First-principles data

Calculations on a (101)-oriented ZnMgSr surface (P4/nmm) (thickness t = 7.9 Å) with HSE03 yield a calculated band gap of 0.00 eV. With optB88-vdW, we obtain for a (110)-oriented Rh₅Ti₄Mg surface (P4/mmm) (thickness t = 8.8 Å) a calculated band gap of 0.00 eV. With HSE06, we obtain for Ti2TaMo6 (C2/m) a calculated band gap of 0.00 eV. With HSE06, we obtain for the (110) surface of LaY5Al4 (P4/mmm) (7.5 Å film) a calculated band gap of 0.00 eV.